As measured, AuCu3 (ordered, Pm-3m) has an electron–phonon coupling constant of 0.13 (4.2 K, ordered (annealed) alloy, point-contact lambda derived from spectra, point-contact spectroscopy). Within GGA-PBEsol, orthorhombic AuCu3 (Pmmm) is found to have a lowest zone-center optical phonon frequency (negative if imaginary) of 94.89 cm^-1, an electron-phonon interaction constant lambda of 0.158 and an average distance an electron travels between collisions at 300 K of 31.10 nm.
Within HSE, tetragonal HgPbS2 (P-4m2) (pressurized to 1.5 GPa) is found to have a lowest zone-center optical phonon frequency (negative if imaginary) of 15.96 cm^-1.
tetragonal CsCuC2 (P4/mmm) was studied in HISS+SOC, where its lowest zone-center optical phonon frequency (negative if imaginary) equals 32.22 cm^-1.
Within vdW-DF, orthorhombic VRh (Cmmm) (+4.5% equibiaxial strain in (100)) is found to have a lowest zone-center optical phonon frequency (negative if imaginary) of 106.3 cm^-1.